First-principles data

formula; space group; functional; remark; electron-phonon coupling parameter; λtr along the a axis; λtr along the c axis; logarithmic mean phonon energy, ω_log [meV]
Au1 Ni2 Sn4; R-3m, no. 166; DFT-PBEsol; not checked against measurements; 0.302; 0.305; 0.310; 12.1